Crystal, Space group, Case, Theory, Result
V6GeSi, Pm-3, -, HSE06, electronic density of states near the Fermi level (within about 0.2 eV) 1.098 states/eV per atom
Ti2SnN, R-3m, -, HSE06, K0 147 GPa
WRuIr2, P4/mmm, on the lattice of WRuNi2, LDA, electronic density of states near the Fermi level (within about 0.2 eV) 0.447 states/eV per atom; average band velocity magnitude at EF 6.321 10⁵ m/s
FrRb3I4, "Cmmm, #65", lattice fixed to that of FrK3I4, r²SCAN+D3(BJ)-ATM, calculated band gap 4.53 eV
SrRu2O6, P-31m, -, HSE06, atomic volume 13.5 A^3/atom
OsPt2, P-3m1, -, r2SCAN, frequency of the lowest Γ-point optical mode (negative values denote imaginary frequencies) 78.11 cm^-1; basal-plane ρe-ph at 300 K 12.11 micro-ohm cm; ρph(300 K) along c 16.00 micro-ohm cm; electron-phonon coupling parameter 0.702; electronic MFP λe (T = 300 K) 4.849 nm
Na2ScGaS4, I-4, -, PBEsol, frequency of the lowest Γ-point optical mode (negative values denote imaginary frequencies) 85.81 cm^-1; one-third of the trace of the high-frequency dielectric tensor 4.562; zero-frequency electronic refractive index (directional average) 2.136; birefringence (ne − no) -0.026
LuScTe, P4/nmm, -, PBEsol, second-order elastic constant C33 120.4 GPa; second-order elastic constant C44 40.72 GPa; direction-averaged Drude plasma frequency 3.259 eV; in-plane Drude plasma frequency 3.453 eV; intraband plasma frequency ωp (E ∥ c) 2.832 eV; orientationally averaged ρλ figure of merit 16.82 10⁻¹⁶ Ω m²
Ca6NiPd2In3, Cmmm, -, HSE06, atomic volume 25.1 A^3/atom
Cu2GaBS4, "I-4, #82", -, r2SCAN, lattice parameter a 5.138 Å; cell length c 9.850 Å; mass density 4.290 g cm⁻³; average nearest-neighbor distance ⟨dNN⟩ 2.076 Å
Se2PtS6, "C2/m, #12", -, HSE06+D3(BJ), calculated band gap 1.12 eV
B3N2P, "I-4m2, #119", P = 6 GPa, vdW-DF3-opt1, calculated band gap 1.28 eV